DFT results

formula	symmetry	functional	calculated energy of the lowest unoccupied state relative to the highest occupied state [eV]
MgGeO3	P1	GGA-PBE	0.103